Calculated properties

Q: What does r2SCAN+rVV10 give for the reaction Ru(tmm)(CO)3 → Ru(tmm)(CO)2* + CO (Ru(tmm)(CO)3 = tricarbonyl(trimethylenemethane)ruthenium) on Cu2O(100) with 5.6 bridging OH per 100 Å² (model for the native oxide on copper) (cell footprint 1.43 nm²) (remark: the saddle may be that of another motion)?
A: The Bader charge of the reacting O atom at the transition state is -1.18 e, the Bader charge of the reacting Ru atom at the transition state is 0.78 e and the Bader charge of the reacting C atom at the transition state is 1.00 e.

Q: What does HSE06 on r2SCAN geometries give for an O atom (bonded to 4 Zn; 3.95 Å from the defect) at an O vacancy (charge +2; the missing O was bonded to 1 In and 3 Zn; nearest metals In at 2.0 Å, Zn at 2.4 Å, Zn at 2.4 Å, Zn at 2.5 Å and Zn at 3.1 Å) in amorphous In-Ga-Zn-O (In:Ga:Zn = 1:1:4) (remark: such values missed their lab check; a learned potential made the glass)?
A: The C_Q(¹⁷O) is -2.06 MHz.

Q: What does r2SCAN+rVV10 give for P42/nmc tetragonal ZrO2 containing 12.5% titanium on the metal sites (coherent with the (111) plane of the polar phase at -2% biaxial strain, in its own most stable orientation, one SQS supercell (Zr28Ti4O64)) (remark: not checked against measurements; the tetragonal cell is distorted, and is tetragonal only on average)?
A: The smallest pseudocubic lattice constant is 5.046 Å, the pseudocubic lattice parameter b_pc, with a_pc ≤ b_pc ≤ c_pc is 5.055 Å and the long-axis lattice parameter of the pseudocubic cell is 5.219 Å.

Q: What does PBEsol ΔSCF on HSE06 geometries give for an N atom (bonded to 4 Si at 1.76 to 1.98 Å; 1.9 Å from the defect's centre; 3.5 Å into the amorphous Si3N4 from the interface) at a Si dangling bond (backed by two N and one O) (charge +1; 1.9 Å into the amorphous Si3N4 from the interface) in a stack of SiO2 on Si3N4 (remark: atoms' shifts narrowly missed their lab check; one small model of the interface)?
A: The N 1s core-level shift with respect to the mean binding energy in the interior of a-Si3N4 without the defect is 2.00 eV, the initial-state contribution to the N 1s core-level shift relative to the mean line position inside defect-free amorphous Si3N4 is 2.27 eV and the final-state term in ΔE_B(N 1s), taking the interior mean of the defect-free amorphous Si3N4 as zero is -0.27 eV.

Q: What does LAK with a full core hole on r2SCAN geometries give for an O atom (neighbours Ga at 1.92 Å (which has 5 O), Ga at 1.96 Å (3 O), Ga at 2.03 Å (5 O), Ga at 2.10 Å (5 O); 3.53 Å from the defect) at an O vacancy (charge 0; the missing O was bonded to 3 Ga; nearest metals Ga at 1.2 Å, Ga at 1.9 Å, Ga at 2.5 Å, Ga at 3.3 Å and Ga at 3.4 Å) in Ga2O3 in the amorphous state (1 eV broadening applied, energy calibrant: measured ZnO peak) (remark: not checked against measurements; a learned potential made the glass; includes a lasting rearrangement of the glass)?
A: The O K-edge σ_abs at peak 1 of 6 is 1.10 Mb, the absolute height of the 2nd of 6 peaks in the oxygen K-edge absorption spectrum is 0.76 Mb, the σ_peak (O K-edge XAS, peak 3 of 6) is 0.68 Mb, the σ_abs at the 4th of 6 O K-edge maxima is 0.91 Mb, the σ_abs at the 5th of 6 O K-edge maxima is 0.41 Mb and the σ_abs at the 6th of 6 O K-edge maxima is 0.42 Mb.

Task: estimate the rev-vdW-DF2 result for Ni(CH3CH(CH2)NCHCHNCH(CH3)CH3)(iPr-dad) adsorbed on Ni-terminated δ-Ni2Si(100) (axes b < a < c) (iPr-dad: 1,4-diisopropyl-1,4-diazabutadiene).
Answer: q_Bader(ads) -1.04 e, ΔΦ upon adsorption (1 adsorbate per 1.57 nm²) -1.37 eV and highest adsorbate normal-mode frequency (harmonic approximation) 3028 1/cm

Q: What does DFT (r2SCAN) give for the (211) surface of Cu (space group Fm-3m) (15.3 Å slab, relaxed in the 1×1 cell, cut between atomic planes 0.73 Å apart, for the Cu atom 1.29 Å below the outermost atom)?
A: The outward relaxation relative to the bulk-terminated position is 0.04 Å, the magnitude of the lateral shift from the unrelaxed bulk position is 0.03 Å, the net Bader charge is -0.02 e and the nearest-neighbor Cu-Cu distance is 2.479 Å.

Q: What does r2SCAN+rVV10 give for RuO4 adsorbed on a full inhibitor layer of acetic acid (bound by AcOH + OH* → C2H3O2* + H2O; 3.4 per nm²) on amorphous SiO2 with 4.1 OH/nm² (cell footprint 1.45 nm²) (remark: not checked against measurements; one patch of a glass that a learned potential made; the slab has a lower form)?
A: The adsorption energy for molecular (undissociated) adsorption, negative if favorable is -0.60 eV.